DFT results

| formula | space group | system | method | remark | result |
|---|---|---|---|---|---|
| Si52N56H16 supercell representing Si-rich amorphous SiN:H with 13 at% H | - | reaction Si-Si + H2 → Si-H + H-Si of one molecule with one Si-Si bond, one bond selected for low TS energy, r = 2.26 Å, CN(attacked Si) = 3 N + 1 Si, CN(leaving Si) = 3 N + 1 Si, angles to the bond at the leaving atom 96°, 109° and 122° | rev-vdW-DF2 on r²SCAN+rVV10 geometries | barely checked against measurements; the glass is a bond-switching model; probably about 0.2 eV too low, to judge by coupled cluster on molecules; a higher saddle may lie on the way | transition state energy ETS (referenced to the free gas and pristine glass) 1.75 eV; E_act with respect to the molecule's most favorable state next to the bond 1.91 eV |
| fluorinated α-Al2O3(0001) with 10.2 F/nm² | - | ligand transfer F* + GaCl3 → Cl* + GaFCl2, which hands Cl to a top Al atom (originally bonded to 2 O and 2 F), periodic surface cell, 1.37 nm² in area | r²SCAN+rVV10 | the starting site has a lower form | Cl-Al distance of the newly formed bond in the product 2.06 angstrom |
| amorphous SiO2 with a free OH density of 1.4 nm⁻² | - | etch step (*O)3Si(OH) + HF(g) + HF(g) → (*O)3SiF + HF(g) + H2O(g) (HF replacing OH, with a second HF as the proton's relay), four-coordinate Si site, Si-O = 1.62/1.64/1.64/1.66 Å in the initial state, 1.62 Å bond dissociates, 1.45 nm² periodic cell | HSE06-D3(BJ)//r²SCAN+rVV10 with a ωB97M-V cluster correction | r2SCAN+rVV10 missed its lab check on barriers; one patch of a glass that a learned potential made; one site of one small amorphous model; other bonds change too; the surface is metastable, as it has a lower form | forward barrier from the adsorbed state 1.04 eV |
| hydroxylated monoclinic ZrO2(001) (bridging OH density 7.5 nm⁻²) | - | band of the O-H stretch of hydrogen-bonded OH bonded to two Zr (the higher in wavenumber of 2 such; 2 modes per cell) at the reacting site after the step O-H* + SiMe3(NMe2) → O-SiMe3* + HNMe2, computational cell 1.1 nm² in area | PBEsol | the product may have lower forms | average interatomic distance in the bonds that stretch 1.000 angstrom |
| amorphous In-Ga-Zn-O (In:Ga:Zn = 1:1:2) | - | In atom (bonded to 5 O and 1 H; to 6 O without the defect; 2.37 Å from the defect) at an O vacancy holding two H (charge +2; as one H on metal and a hydroxyl; the missing O was bonded to 2 In and 2 Zn; nearest metals Zn at 1.9 Å, In at 2.2 Å, In at 2.5 Å, Zn at 2.6 Å and Ga at 3.3 Å) | LAK on r²SCAN geometries | such values missed their lab check, which had only other elements; a learned potential made the glass | ¹¹⁵In nuclear quadrupole coupling constant (C_Q) 142 MHz |
| hexagonal osmium | P63/mmc | free-standing 1.08 nm thick (0001) film, 5 atomic planes, ordered array of 7.7 H adatoms per nm² on the upper surface | PBEsol on rescaled r²SCAN geometries | this method missed its lab check on elements' work functions | mean work function φ (upper and lower surfaces) 5.27 eV |
| RuAl(110) with 1.0 chlorine atoms per square nanometre on the terrace | - | etch step *RuCl3 + *Cl → RuCl4(g) (the Ru is an adatom, and takes Cl from the terrace), periodic surface cell, 1.00 nm² in area | r²SCAN+rVV10 | not checked against measurements; a structure isn't fully relaxed; r2SCAN+rVV10's magnetism here may be an artefact; the open-shell product is less sure | E_rxn to the isolated products 5.92 eV; product desorption energy, starting from its lowest-energy adsorption mode found 6.32 eV |
| breaking of the Si-O bond in a cluster model of SiO2, Si(OH)3-OSi(OH)3, on reaction with H3PO4 in the aqueous phase | - | no additional explicit waters, 1 M etchant, associative pathway | ωB97M-V/C-PCM//B3LYP-D4 | this method missed its lab check; the change with temperature is unreliable | per-bond log10 TST rate (rate in s⁻¹) for 1 M etchant at T = 80 °C 1.2; per-bond log10 TST rate (rate in s⁻¹) for 1 M etchant at T = 160 °C 1.5 |
| Ta monomer on Rh(111) | - | - | RPBE | the same calculation in r2SCAN+rVV10 missed its lab check on barriers | Ed (hopping, easiest direction) 0.385 eV |
| Ge(100)-(2×1), with one SH and one H on each dimer, and every SH on the same side of the row | - | band of the bend of SH bonded to Ge (the lower in wavenumber of 2 such; one mode per cell) at the reacting site before the step S-H* + SiMe3(NMe2) → S-SiMe3* + HNMe2, 1.3 nm² cell | rev-vdW-DF2 | not checked against measurements | IR intensity per cell with the field normal to the surface 0.1 km/mol |
| Si–Si bond scission by HF2⁻ in water for the silicon model cluster Si(SiH3)(OH)2–SiH3 | - | etchant 1 mol dm⁻³, 1 additional explicit solvent water, associative mechanism | PBE0-D3(BJ)/SMD//B3LYP-D4 | this method missed its lab check; the change with temperature is unreliable; with so few waters the barrier may be far off | per-bond log10 TST rate (rate in s⁻¹) for 1 M etchant at T = 80 °C 2.8 |
| BN | F-43m | Au on B's site | HSE06 | not converged with the cell's size; spin-orbit coupling matters here, and is left out; less sure for a partly filled d or f shell; the host's gap may be too narrow | trap level Et − Ev (-1/-2) 3.65 eV; trap depth Ec − Et (-1/-2) 2.14 eV |
| clean Pt(111) surface | - | C atom (in CH3Al; bonded to 3 H and Al) of reacted AlMe3 (split into CH3Al (on Pt) and 2 × CH3 (on Pt)), adsorbed at an areal density of 0.94/nm² | PBEsol ΔSCF on r²SCAN+rVV10 geometries | not checked against measurements; other products may be lower | vacuum-referenced C 1s BE shift (adsorbate-free substrate's work function added) from the vapor-phase AlMe3 value for C with bonds to 3 H and Al -0.39 eV |
| CoSi | P213 | free-standing 1.1 nm thick (100) film, 20 atomic layers, both faces Co/Si-terminated and cut 0.87 Å above the next Co/Si layer, with 5.2 Cl atoms/nm² adsorbed in an ordered layer on the top face, 300 K, current along the less conductive in-plane <100> axis | r²SCAN | not checked against measurements; magnetic here, unlike the bulk, perhaps spuriously; functionals differ widely on its moments | G_ball/W (ΔEF = -0.2 eV) 2.93 G₀/nm; G_ball/W (ΔEF = -0.1 eV) 2.29 G₀/nm; G_ball/W (ΔEF = +0.1 eV) 2.06 G₀/nm; G_ball/W (ΔEF = +0.2 eV) 2.19 G₀/nm |
| SiC (polytype 3C, space group F-43m, dopant Pb, Si-site dopant occupancy 3.12%, concentration 1.5×10²¹ cm⁻³) | - | neutral impurities periodically arranged on sites of -43m symmetry, cell dimensions from r2SCAN for the undoped crystal | r²SCAN | not checked against measurements | mean nearest-neighbour distance of lead 2.144 angstrom; displacement of the Pb atom from its ideal lattice site 0.00 angstrom; ⟨dNN⟩ of the replaced atom in the pure host 1.887 angstrom |
| clean Ir(111) surface | - | band of the O-C stretch of CH3 bonded to O (one mode per cell) at the reacting site before the step OMe* + H* → MeOH (earlier: MeOH dissociates at a bond to H), computational cell 1.0 nm² in area | r²SCAN+rVV10 | not checked against measurements | IR intensity per cell with the field normal to the surface 6.8 km/mol |
| Si(OH)3-OH + OH⁻ in water (Si-O bond cleavage) | - | no additional explicit waters, 1 M etchant, associative pathway | ωB97M-V/C-PCM//B3LYP-D4 | this method missed its lab check; with so few waters the barrier may be far off | ΔG‡ at 25 °C (maximum rise in G from the reactants or any prior minimum) 51.3 kJ mol⁻¹; per-bond log10 TST rate (rate in s⁻¹) for 1 M etchant at T = 25 °C 3.8 |
| clean (10-10)-oriented AlN surface | - | N atom (bonded to N and O) of intact adsorbed N2O, adsorbed at an areal density of 1.08/nm² | r²SCAN ΔSCF on r²SCAN+rVV10 geometries | not checked against measurements | initial-state part of the N 1s shift (relative to N bonded to N and O in gaseous N2O) -3.83 eV |
| cobalt disilicide | - | open step along [11-2] on the (111) surface, CaF2-type, no reconstruction, vicinal (597) with 13.2 Å wide terraces ending in a complete Si-Co-Si trilayer, step one trilayer high, lowest-energy edge (PBEsol, mid-range μ), minimum edge CN = 5 on Si, +1 Si per period vs. bulk plus terraces | LDA on rescaled PBEsol geometries | rough, as it depends on the slab's thickness; such dipoles came out smaller than the few measured ones | step-induced dipole moment μ per edge repeat (μ > 0 lowers the work function) 0.249 D |
| short-circuited Pt(111)/Hf0.5Zr0.5O2(111)/Pt(111) capacitor with the film in the ferroelectric Pca2_1 phase | - | 6 cation planes thick, ordered alloy, fcc Pt strained to fit the film, abrupt single-domain model, polarization counted from cubic fluorite, with 1/2 O removed and 1/2 N added for each outermost cation at its top interface, polarized toward the top interface | LDA on r²SCAN+rVV10 geometries | not checked against measurements; an electrode reconstructed; an energy is sensitive to the k-mesh; an electrode reconstructed in the reference capacitor; includes any change in the interface's reconstruction | energy change from the stoichiometric interface (relative to O2 and N2 at 0 K, uncorrected) 3.30 eV per O replaced |
| hexagonal tungsten carbide | P-6m2 | WC prototype, uniaxial deformation normal to the (10-10) plane, zero transverse strain | r²SCAN | - | minimum eigenvalue of the acoustic tensor at 18% tensile strain 54.2 GPa |
| monoclinic hafnia | - | Nb_{Hf}-Y_{Hf} associate, defect charge of 0 | r²SCAN | - | Bader partial charge q on one oxygen atom lying 0.6 Å from the defect center -1.21 e; O Bader charge (mean of 2 atoms, 2.4 Å from defect centre) -1.31 e; Bader partial charge q on one oxygen atom lying 2.5 Å from the defect center -1.31 e; Bader partial charge q on one oxygen atom lying 2.8 Å from the defect center -1.23 e; Bader partial charge q on one oxygen atom lying 2.9 Å from the defect center -1.34 e; q_Bader(O) for one atom 3.0 Å from the defect center (lower of 2 distinct values at this distance) -1.36 e |
| complex of one oxygen vacancy and 2 hydrogen atoms near the interface of orthorhombic-phase Hf0.5Zr0.5O2(100) on amorphous Al2O3 | - | in the amorphous Al2O3, 0.0 Å away from interface 1 | r²SCAN | one site in one model; a metastable level in HSE06; the glass itself may hold the carrier; the same calculation in HSE06 missed its lab check | defect charge transition energy (+2/+1) above the valence band edge of orthorhombic Hf0.5Zr0.5O2 4.05 eV; defect charge transition energy (-1/-2) above the valence band edge of orthorhombic Hf0.5Zr0.5O2 4.43 eV |
| bare bixbyite Y2O3(111) | - | recoil ejection of O from the surface, kick along the outward normal to the O atom, which has 4 O-Y bonds to the surface and lies 1.36 Å below the highest atom, 1.94 nm² cell at 0 K | r²SCAN molecular dynamics | not checked against measurements; from the kinematics of one elastic head-on hit from behind, so not a sputtering threshold | minimum incident He ion energy to reach the recoil threshold 16.7 eV; minimum incident Ne ion energy to reach the recoil threshold 10.8 eV; minimum incident Ar ion energy to reach the recoil threshold 13.1 eV; minimum incident Kr ion energy to reach the recoil threshold 19.9 eV; minimum incident Xe ion energy to reach the recoil threshold 27.6 eV; electron beam energy at the knock-on threshold 72.8 keV |
| GeS2 glass | - | reaction S-S + HBr → S-Br + H-S of one molecule with one S-S bond, at one 2.06 Å bond picked as typical, with the attacked S bonded to 2 S, and the leaving S to 1 S and 1 Ge at an angle of 96° to the bond | r²SCAN on r²SCAN+rVV10 geometries | not checked against measurements; a learned potential made the glass | insertion energy of the intact molecule from the gas phase to a site beside the bond in the empty glass 0.21 eV |
| the gas-phase ligand exchange Co(CH2CHCH2)(CO)3 + SiCl4 → CoCl(CO)3 + SiCl3CH2CHCH2 | - | - | PW6B95-D3(BJ)//ωB97X-D3(BJ) | not checked against measurements | heat of reaction ΔH at 298 K -5.1 kJ mol⁻¹ |
| reaction Ni(EtCp)2(g) + 2 SiH2I2(g) → NiSi2(s) + 2 cyclo[C(CHCH3)CHCHCHCH](g) + 3 H2(g) + 2 I2(g) | - | - | ωB97M(2) with measured sublimation enthalpies and rev-vdW-DF2's formation energy of the solid | the same calculation in ωB97M-V missed its lab check | heat of reaction at 298 K (ΔH) 4.06 eV |
| SiCl3N(C(CH3)(NCH3))(CH3)* → Me-amd* + SiCl3* step on NiSi(010) (Ni/Si termination, axes b < a < c) | - | Me-amd: N,N'-dimethylacetamidinate | harmonic transition-state theory on rev-vdW-DF2 | this method missed its lab check on barriers; the saddle is mainly another motion than the bond's breaking | log10 of the reverse reaction rate per site in s⁻¹ at unit coverages and 300 °C -7.0; log10 of the reactive sticking coefficient at 300 °C -2.8 |
| tetragonal zirconium orthosilicate | I41/amd | Ta_{Si} | DD-RSH-CAM | a charge may not be stable; the carriers may be the host's own; a further charge may be stable; this method missed its lab check | lower end of the stable charge-state range -5 e |
| cubic ruthenium metal | Fm-3m | fully relaxed (111)[-1-12] shear deformation | r²SCAN | - | strain along the plane normal under 1.4% shear 0.0 %; strain along the plane normal under 3.5% shear 0.1 %; strain along the plane normal under 7% shear 0.2 % |
| Zr2Al2O7 glass | - | reaction Zr-O + HBr → Zr-Br + H-O of one molecule with one Zr-O bond, one representative site: d(Zr–O) = 2.19 Å, attacked Zr neighbors 7 O, leaving O neighbors 1 Al + 3 Zr, ∠Zr–O–X = 101°, 105°, 114° from this bond | rev-vdW-DF2 on r²SCAN+rVV10 geometries | not checked against measurements; a learned potential made the glass; other bonds change too; the search is unsure in glasses with a metal | insertion energy of the intact molecule from the gas phase to a site beside the bond in the empty glass 4.13 eV |
| hexagonal zirconium diboride | P6/mmm | Au_{B} | r²SCAN | - | q_Bader(Au) -1.59 e; Au magnetic moment 0 μ_B; trace of the relaxation volume tensor 18.3 Å3; d_min(Au-B) 2.08 angstrom; d_min(Au-Zr) 2.66 angstrom |